First-principles data

Calculations on a neutral V_Si center (site 3 of 3) in monoclinic ordered Ge1.5Si1.5N4 (Pm) (28-atom supercell) with DFT (PBE) (remark: doubtful) yield a total magnetization of the cell of 4 Bohr magnetons.
With DFT (PBE), we obtain for a neutral Cu_Se center (site 1 of 3) in hexagonal La3CuGeSe7 (P6_3) (24-atom supercell) a total magnetization of the cell of 1 Bohr magnetons and a largest atomic spin magnetic moment of 0.077 Bohr magnetons.
With DFT (PBEsol), we obtain for a Pb_Ga center in cubic FeGa (Pm-3m) (1-in-16 replacement) (remark: doubtful) a total magnetization of the cell of 9.182 Bohr magnetons.
With DFT (PBE), we obtain for a Pb_In center in CuPt-ordered In0.5Al0.5P (R3m) (1-in-7 replacement) a total magnetization of the cell of 0.926 Bohr magnetons and a largest atomic spin magnetic moment of 0.128 Bohr magnetons.
With DFT (PBE), we obtain for a Na_Ba center in rhombohedral ordered Ba0.5Ca0.5F2 (R-3m) (1-in-4 replacement) a total magnetization of the cell of 1 Bohr magnetons and a largest atomic spin magnetic moment of 0.175 Bohr magnetons.
Calculations on a neutral V_Al center in trigonal Ga2AlAs3 (P3m1) (54-atom supercell) with HSE06 hybrid DFT (remark: doubtful) yield a total magnetization of the cell of 3 Bohr magnetons.
With LAK, we obtain for a N_O center (6-fold site) in A-type yttrium(III) oxide (16.7% N doping) a total magnetization of the cell of 1 Bohr magnetons and a largest atomic spin magnetic moment of 0.567 Bohr magnetons.
With DFT (PBE), we obtain for a neutral F interstitial in cotunnite-type CaH2 (Pnma) (24-atom cell) (remark: doubtful) a total magnetization of the cell of 1 Bohr magnetons and a largest atomic spin magnetic moment of 0.092 Bohr magnetons.
Calculations on H substituting for O (1-fold site) in PbVO3 (P4mm) (1 in 18) with r2SCAN meta-GGA yield a total magnetization of the cell of 1 Bohr magnetons and a largest atomic spin magnetic moment of 1.749 Bohr magnetons.
With MS2, we obtain for a Bi_Pb center in rhombohedral lead difluoride (PbF2) (R-3m) (25% Bi-doped, under -3% (111) epitaxial strain) a total magnetization of the cell of 1 Bohr magnetons and a largest atomic spin magnetic moment of 0.409 Bohr magnetons.
With DFT-LDA, we obtain for W substituting for Nb in Li2TaNbO6 (R3) (1 in 4) (remark: doubtful) a total magnetization of the cell of 0.305 Bohr magnetons and a largest atomic spin magnetic moment of 0.132 Bohr magnetons.
Calculations on a neutral V_Ge center (site 2 of 2) in orthorhombic ordered Mg0.5Zn0.5Ge2O5 (Amm2) (48-atom supercell) with r2SCAN meta-GGA yield a total magnetization of the cell of 2 Bohr magnetons and a largest atomic spin magnetic moment of 0.881 Bohr magnetons.
With DFT (PBEsol), we obtain for a N_O center in rhombohedral sodium niobium oxide (NaNbO3) (R3c) (16.7% N doping) a total magnetization of the cell of 1 Bohr magnetons and a largest atomic spin magnetic moment of 0.566 Bohr magnetons.
Calculations on an In_Sn center in tetragonal dibarium stannate (Ba2SnO4) (I4/mmm) (1-in-5 replacement) with DFT (PBE) yield a total magnetization of the cell of 0.995 Bohr magnetons and a largest atomic spin magnetic moment of 0.077 Bohr magnetons.
Calculations on a neutral V_Mg center (6-fold site) in monoclinic trimagnesium diantimonide (Mg3Sb2) (C2/m) (30-atom simulation cell, -2% equibiaxial strain parallel to (10-10)) with DFT (PBEsol) (remark: doubtful) yield a total magnetization of the cell of 0.317 Bohr magnetons and a largest atomic spin magnetic moment of 0.025 Bohr magnetons.
Calculations on a neutral H interstitial in Si2CO6 (C2) (36-atom cell) with DFT (PBE) yield a total magnetization of the cell of 1 Bohr magnetons and a largest atomic spin magnetic moment of 0.407 Bohr magnetons.